formula  space group  system  functional  remark  volume [Å³ per atom]
BiInSr$_2$O$_2$Te$_3$  Cm  -  HSE06  -  28
VTiCSi  P-3m1  uniaxial strain ∥ [0001]: -2.4%  PBEsol  -  12
Al$_4$Te$_4$BrClI$_2$  P1  -  r2SCAN+D3(BJ)  -  35
Hg$_2$Ca$_3$AsP$_3$  Cm  -  HSE06  -  23
Ti12CO3N2  Cmm2  -  MACE-MPA-0 (machine-learned potential)  -  12
Sn$_2$Ge$_2$SSe$_3$  Cmmm  -  PBEsol  -  23
Al$_3$Ni$_2$Mn  P4/mmm  -  MACE-MPA-0 (machine-learned potential)  -  12
Bi$_4$Pb$_4$Se$_5$Te$_5$  Pm  under biaxial strain of +1.6% in the (001) plane  r2SCAN+rVV10  -  32
Zn$_5$PbS$_5$Se  P3m1  -  PET-OMAD-S (machine-learned potential)  -  22
Si$_2$CGe  C2/m  -  PBEsol  doubtful: a label or description may not fit the structure that was computed  16
4H-stannic sulfide  -  under 4 GPa pressure  r2SCAN+D3(BJ)  -  21
Os4FeGa5  P4/mmm  +0.8% biaxial strain in the (110) plane  PBEsol  -  13
FeNiLa$_2$Si$_4$  Amm2  -  r2SCAN  -  18
Ni$_2$Co$_3$Mn$_3$  Immm  under biaxial strain of +3% in the (100) plane  PBEsol  -  11
CdUSr$_2$O$_6$  Fm-3m  -  PET-OMat-S (machine-learned potential)  -  16
ZnAl$_5$Y$_4$  Amm2  uniaxial strain ∥ [100]: +0.5%  PBEsol  -  22